Simulation summary

Cs2TcI5 (P4/mmm)
functional: HSE
calculated least direct gap: 1.40 eV

Cu2Ni2PdF10 (P21/c)
functional: r2SCAN+U
calculated least direct gap: 1.03 eV